LDA predicts that Fe substituting for Pt (site 2 of 2) in HfSnPt2Se8 (P2/m) (1 in 4) has a calculated gap between filled and empty levels of 0.000 eV.

PBEsol gives Se substituting for Br in Rb2PdI2Br4 (I4/mmm) (1 in 16) a calculated gap between filled and empty levels of 0.000 eV.